{"compound": "Hf₃ZrO₈", "space_group": "P-4m2, tetragonal", "system": "biaxially strained by +1.6% in the (110) plane", "method": "GLLB-SC", "calculated E_gap [eV]": 7.55}